r2SCAN + T-matrix and Boltzmann transport run on wurtzite ZnO, Sb at the Zn position, 1 × 10²⁰ cm⁻³ defects in the +2 charge state, 1 unpaired electron each, excluding scattering by free carriers (remark: this method missed its lab check on dopants that give free carriers; leaves out scattering by the defect's spin or reorientation; the longest shear waves are probably too slow) finished: mean phonon-defect scattering rate from the mass change alone (0.5 THz) = 0.0095 ns⁻¹, mean phonon-defect scattering rate from the mass change alone (1 THz) = 0.16 ns⁻¹
HSE06 (partly with r2SCAN force constants) + T-matrix and Boltzmann transport run on monoclinic Ga2O3, Nb at the Ga position, on the octahedral Ga site, q = +1, 1 unpaired e⁻, free-carrier scattering neglected, Nd = 1×10²⁰ cm⁻³ (remark: the same calculation in r2SCAN missed its lab check on dopants that give free carriers; leaves out scattering by the defect's spin or reorientation; the longest shear waves are probably too slow) finished: mean phonon-defect scattering rate from the mass change alone (1 THz) = 0.0091 ns⁻¹
PBEsol (partly with r2SCAN force constants) + T-matrix and Boltzmann transport run on bixbyite In2O3, Ru at the In position, In site of S6 symmetry, q = +2, 3 unpaired e⁻, no free-carrier scattering, nd = 1×10²⁰ cm⁻³ (remark: the same calculation in r2SCAN missed its lab check on dopants that give free carriers; leaves out scattering by the defect's spin or reorientation; the change in the bonds probably reaches beyond the atoms calculated) finished: mean phonon-defect scattering rate from the mass change alone (0.5 THz) = 0.00024 ns⁻¹, mean phonon-defect scattering rate from the mass change alone (1 THz) = 0.0040 ns⁻¹, mean phonon-defect scattering rate from the mass change alone (1.5 THz) = 0.022 ns⁻¹, mean phonon-defect scattering rate from the mass change alone (2 THz) = 0.086 ns⁻¹, mean phonon-defect scattering rate from the mass change alone (3 THz) = 1.5 ns⁻¹, mean phonon-defect scattering rate from the mass change alone (4 THz) = 1.6 ns⁻¹
r2SCAN + T-matrix and Boltzmann transport run on wurtzite GaN [P63mc], B on N's site, charge -1, 1 unpaired electron, no free-carrier scattering, 1e20 defects/cm³ (remark: this method missed its lab check on dopants that give free carriers; leaves out scattering by the defect's spin or reorientation; the change in the bonds probably reaches beyond the atoms calculated) finished: mean phonon-defect scattering rate from the mass change alone (1 THz) = 9.2e-05 ns⁻¹, mean phonon-defect scattering rate from the mass change alone (1.5 THz) = 0.00045 ns⁻¹, mean phonon-defect scattering rate from the mass change alone (2 THz) = 0.0014 ns⁻¹, mean phonon-defect scattering rate from the mass change alone (3 THz) = 0.0069 ns⁻¹, mean phonon-defect scattering rate from the mass change alone (4 THz) = 0.026 ns⁻¹, mean phonon-defect scattering rate from the mass change alone (6 THz) = 0.044 ns⁻¹
PBEsol (partly with r2SCAN force constants) + T-matrix and Boltzmann transport run on ZB GaAs, Pt at the Ga position, charge state +1, free-carrier scattering neglected, defect concentration 1 × 10²⁰ cm⁻³ (remark: the same calculation in r2SCAN missed its lab check on dopants that give free carriers; rough, as its electronic state depends on the k-points; the force constants are rough; sensitive to a small gap between the defect's levels) finished: mean phonon-defect scattering rate from the mass change alone (0.5 THz) = 0.049 ns⁻¹, mean phonon-defect scattering rate from the mass change alone (1 THz) = 1.6 ns⁻¹, mean phonon-defect scattering rate from the mass change alone (1.5 THz) = 51 ns⁻¹, mean phonon-defect scattering rate from the mass change alone (2 THz) = 39 ns⁻¹, mean phonon-defect scattering rate from the mass change alone (3 THz) = 22 ns⁻¹, mean phonon-defect scattering rate from the mass change alone (4 THz) = 14 ns⁻¹
HSE06 (partly with r2SCAN force constants) + T-matrix and Boltzmann transport run on rocksalt MgO, Pd at the Mg position, 1×10^20 uncharged defects per cm³, each with 2 unpaired electrons (remark: the same calculation in r2SCAN missed its lab check; leaves out scattering by the defect's spin or reorientation) finished: mean phonon-defect scattering rate from the mass change alone (2 THz) = 1.6 ns⁻¹, mean phonon-defect scattering rate from the mass change alone (3 THz) = 18 ns⁻¹, mean phonon-defect scattering rate from the mass change alone (4 THz) = 230 ns⁻¹, mean phonon-defect scattering rate from the mass change alone (6 THz) = 81 ns⁻¹, mean phonon-defect scattering rate from the mass change alone (8 THz) = 30 ns⁻¹, mean phonon-defect scattering rate from the mass change alone (12 THz) = 21 ns⁻¹